DFT results

c-In2O3, substitutional Co on the In site, S6-symmetric In site, neutral by hybrid DFT (HSE06) -> on-site force constant of Co along the softest direction 21.0 eV/Å², Co self-force constant in the principal direction of intermediate stiffness 21.7 eV/Å², on-site force constant of Co along the stiffest direction 21.7 eV/Å²
B3 AlAs, substitutional Co on the Al site, charge -1, 3 unpaired electrons by DFT (PBEsol) -> isotropic on-site force constant of Co 9.7 eV/Å²
zinc-blende InP in F-43m, substitutional Co on the In site, charge -1, 3 unpaired electrons by hybrid DFT (HSE06) -> isotropic on-site force constant of Co 8.0 eV/Å²
wurtzite AlN in P63mc, Co on Al's site, charge -1, 3 unpaired electrons by DFT (PBEsol) -> on-site force constant of Co along the softest direction 10.4 eV/Å², Co self-force constant in the principal direction of intermediate stiffness 11.3 eV/Å², on-site force constant of Co along the stiffest direction 11.3 eV/Å²
sapphire (Al2O3), substitutional Co on the Al site, neutral by hybrid DFT (HSE06) -> on-site force constant of Co along the softest direction 32.6 eV/Å², Co self-force constant in the principal direction of intermediate stiffness 34.0 eV/Å², on-site force constant of Co along the stiffest direction 34.0 eV/Å²
ZnInGaO4 in R3m, Co on Ga's site, ordered model, neutral, 2 unpaired electrons by DFT (r2SCAN) -> on-site force constant of Co along the softest direction 18.5 eV/Å², Co self-force constant in the principal direction of intermediate stiffness 18.5 eV/Å², on-site force constant of Co along the stiffest direction 24.5 eV/Å²
zinc-blende BP in F-43m, substitutional Co on the B site, charge +1, 1 unpaired electron by DFT (PBEsol) (remark: rough, as its spin state depends on the k-points) -> on-site force constant of Co along the softest direction 18.4 eV/Å², Co self-force constant in the principal direction of intermediate stiffness 18.4 eV/Å², on-site force constant of Co along the stiffest direction 23.7 eV/Å²
zinc-blende GaAs in F-43m, Co on Ga's site, charge -1, 3 unpaired electrons by DFT (PBEsol) (remark: its small supercell probably lowers the symmetry) -> on-site force constant of Co along the softest direction 10.6 eV/Å², Co self-force constant in the principal direction of intermediate stiffness 10.6 eV/Å², on-site force constant of Co along the stiffest direction 10.7 eV/Å²